First-principles data

crystal, symmetry, system, theory, remark, isotropic ⁶⁹Ga hyperfine coupling a [MHz], axial ⁶⁹Ga hyperfine coupling b (A∥ = a + 2b) [MHz]
wurtzite gallium mononitride, "P6_3mc, hexagonal", "Ga-on-N antisite defect (Ga_N), charge +1, spin 3/2, about C3v symmetry, nucleus: Ga with 3 N at 1.92 Å and 1 Ga at 2.34 Å, 2.34 Å from the atom with the most spin", HSE, the isotropic part lacks core polarization, 55.3, 23.9
monoclinic indium gallium zinc oxide, "P2/m, monoclinic", "F-F pair (F_O–F_i), Ga and Zn ordered in rows, charge +1, spin 1/2, on the O site with 2 Ga and 2 Zn at a mean 1.99 Å, about C1 symmetry, nucleus: Ga with 5 O at 1.89 to 2.09 Å, 3.5 Å from the atom with the most spin", HSE, the isotropic part lacks core polarization, -55.8, 1.75